r2SCAN+rVV10 predicts that the reaction Si-N + NH3 → Si-NH2 + H-N of one molecule with one Si-N bond in Si28B24N54C8H10 model of amorphous SiBCN with 8 at.% hydrogen (at one 1.71 Å bond picked for a low transition state, with the attacked Si bonded to 2 N and 1 C, and the leaving N to 3 Si at angles of 112° and 114° to the bond, at the transition state) (remark: the glass is a bond-switching model; the attacked bond doesn't fully break) has an imaginary wavenumber with the rest of the glass held still of 1414 cm-1, a distance from the attacked Si to the leaving N of 1.86 Å, a distance from the attacked Si to the molecule's N of 1.81 Å, a distance from the molecule's N to the transferred H of 1.39 Å and a distance from the leaving N to the transferred H of 1.29 Å.
r2SCAN+rVV10 predicts that the reaction Si-H + HBr → Si-Br + H2 of one molecule with one Si-H bond in Si44N62H26 supercell representing amorphous SiN:H with 20 at% H (at one 1.48 Å bond picked as typical, with the attacked Si bonded to 2 H and 2 N, and the leaving H to 1 Si, at the transition state) (remark: the glass is a bond-switching model; other bonds change too) has an imaginary wavenumber with the rest of the glass held still of 189 cm-1, a distance from the attacked Si to the leaving H of 1.73 Å, a distance from the attacked Si to the molecule's Br of 3.11 Å, a distance from the molecule's Br to the transferred H of 1.90 Å and a distance from the leaving H to the transferred H of 0.86 Å.
r2SCAN+rVV10 gives the reaction Si-C + H2O → Si-OH + H-C of one molecule with one Si-C bond in carbon-bridged OSG (SiCOH) with bridging CH2:O = 1:3 (model Si32C16O48H32) (at one 1.87 Å bond picked for a low product, with the attacked Si bonded to 2 O and 2 C, and the leaving C to 2 H and 2 Si at angles of 107°, 111° and 116° to the bond, at the transition state) (remark: the glass is a bond-switching model) an imaginary wavenumber with the rest of the glass held still of 954 cm-1, a distance from the attacked Si to the leaving C of 2.25 Å, a distance from the attacked Si to the molecule's O of 1.91 Å, a distance from the molecule's O to the transferred H of 1.29 Å and a distance from the leaving C to the transferred H of 1.31 Å.
r2SCAN+rVV10 predicts that the reaction Si-CH3 + CH3OH → Si-OCH3 + CH4 of one molecule with one Si-CH3 bond in a-SiCN:H with 39 at.% H (modeled as Si36N22C28H54) (at one 1.86 Å bond picked for a low product, with the attacked Si bonded to 1 H, 2 N and 1 C, and the leaving C to 3 H and 1 Si at angles of 105°, 107° and 120° to the bond, at the transition state) (remark: the glass is a bond-switching model) has an imaginary wavenumber with the rest of the glass held still of 884 cm-1, a distance from the attacked Si to the leaving C of 2.16 Å, a distance from the attacked Si to the molecule's O of 1.87 Å, a distance from the molecule's O to the transferred H of 1.34 Å and a distance from the leaving C to the transferred H of 1.26 Å.
r2SCAN+rVV10 gives the reaction Si-Si + HCl → Si-Cl + H-Si of one molecule with one Si-Si bond in hydrogenated amorphous silicon carbide (SiC:H) with 42% H (modelled as Si40C44H60) (at one 2.49 Å bond picked for a low product, with the attacked Si bonded to 1 H, 2 C and 1 Si, and the leaving Si to 3 C and 1 Si at angles of 98°, 107° and 135° to the bond, at the transition state) (remark: the glass is a bond-switching model; the highest of 3 saddles) an imaginary wavenumber with the rest of the glass held still of 680 cm-1, a distance from the attacked Si to the leaving Si of 3.19 Å, a distance from the attacked Si to the molecule's Cl of 3.25 Å, a distance from the molecule's Cl to the transferred H of 1.54 Å and a distance from the leaving Si to the transferred H of 3.14 Å.
r2SCAN+rVV10 gives the reaction Al-O + H2S → Al-SH + H-O of one molecule with one Al-O bond in glassy Al2O3 (saddle-point configuration, one Al–O bond (1.77 Å) picked for low saddle-point energy, attacked Al bound to 4 O, leaving O shared by 3 Al, angles of 91° and 138° with this bond) (remark: a learned potential made the glass; other bonds change too; the attacked bond doesn't fully break) an imaginary wavenumber with the rest of the glass held still of 801 cm-1, a distance from the attacked Al to the leaving O of 1.86 Å, a distance from the attacked Al to the molecule's S of 2.58 Å, a distance from the molecule's S to the transferred H of 1.60 Å and a distance from the leaving O to the transferred H of 1.27 Å.
r2SCAN+rVV10 gives the reaction Si-N + NH3 → Si-NH2 + H-N of one molecule with one Si-N bond in amorphous Si2N2O (at one 1.75 Å bond picked as typical, with the attacked Si bonded to 4 N, and the leaving N to 3 Si at angles of 90° and 151° to the bond, at the transition state) (remark: a learned potential made the glass; other bonds change too; the highest of 2 saddles; leaves out any barrier to the bond's final parting) an imaginary wavenumber with the rest of the glass held still of 649 cm-1, a distance from the attacked Si to the leaving N of 1.82 Å, a distance from the attacked Si to the molecule's N of 2.99 Å, a distance from the molecule's N to the transferred H of 1.75 Å and a distance from the leaving N to the transferred H of 1.16 Å.
r2SCAN+rVV10 gives the reaction Al-O + H2O → Al-OH + H-O of one molecule with one Al-O bond in amorphous Al3O3N (at one 1.74 Å bond picked for a low transition state, with the attacked Al bonded to 3 O and 1 N, and the leaving O to 3 Al at angles of 117° and 126° to the bond, at the transition state) (remark: a learned potential made the glass; other bonds change too; the attacked bond doesn't fully break) an imaginary wavenumber with the rest of the glass held still of 244 cm-1, a distance from the attacked Al to the leaving O of 1.86 Å, a distance from the attacked Al to the molecule's O of 2.10 Å, a distance from the molecule's O to the transferred H of 1.18 Å and a distance from the leaving O to the transferred H of 1.21 Å.
r2SCAN+rVV10 gives the reaction Si-O + HF → Si-F + H-O of one molecule with one Si-O bond in porous OSG (SiCOH) with CH3/Si = 2/3 (Si27C18O45H54 cell) (at the TS geometry for scission of a representative 1.62 Å bond in a 141° Si–O–Si linkage, attacked Si attached to 3 O and 1 C, leaving-group O to 2 Si) (remark: the glass is a bond-switching model) an imaginary wavenumber with the rest of the glass held still of 261 cm-1, a distance from the attacked Si to the leaving O of 1.80 Å, a distance from the attacked Si to the molecule's F of 1.95 Å, a distance from the molecule's F to the transferred H of 1.30 Å and a distance from the leaving O to the transferred H of 1.09 Å.
r2SCAN+rVV10 gives the reaction Si-O + CH3OH → Si-OCH3 + H-O of one molecule with one Si-O bond in glassy SiO2 (transition structure for scission of a representative 1.63 Å bond in a 126° Si–O–Si bridge, target Si bound to 4 O, departing O to 2 Si) (remark: a learned potential made the glass; the highest of 2 saddles) an imaginary wavenumber with the rest of the glass held still of 439 cm-1, a distance from the attacked Si to the leaving O of 1.86 Å, a distance from the attacked Si to the molecule's O of 1.78 Å, a distance from the molecule's O to the transferred H of 1.36 Å and a distance from the leaving O to the transferred H of 1.09 Å.
r2SCAN+rVV10 gives the reaction Si-CH3 + NH3 → Si-NH2 + CH4 of one molecule with one Si-CH3 bond in OSG (SiCOH) with one methyl group per three Si atoms (modeled as Si30C10O55H30) (at one 1.83 Å bond picked for a low product, with the attacked Si bonded to 3 O and 1 C, and the leaving C to 3 H and 1 Si at angles of 109°, 112° and 113° to the bond, at the transition state) (remark: the glass is a bond-switching model) an imaginary wavenumber with the rest of the glass held still of 1399 cm-1, a distance from the attacked Si to the leaving C of 2.38 Å, a distance from the attacked Si to the molecule's N of 1.85 Å, a distance from the molecule's N to the transferred H of 1.28 Å and a distance from the leaving C to the transferred H of 1.41 Å.